Simulation summary

GaInSe$_{3}$ [R3c, #161] / SevenNet-0 (machine-learned potential) / formation enthalpy: -0.41 eV/atom
Zr$_{2}$GaTlO$_{6}$ [Amm2, #38] / DFT (PBEsol) / formation enthalpy: -2.42 eV/atom
AlGa$_{5}$N$_{6}$ [R3, #146] / DFT (r2SCAN) / formation enthalpy: -0.82 eV/atom
ordered Ti$_{0.5}$Zr$_{0.5}$SiO$_{4}$ [I-4m2, #119] / DFT (LDA) (remark: doubtful: it includes the strain energy of another functional's geometry) / formation enthalpy: -3.38 eV/atom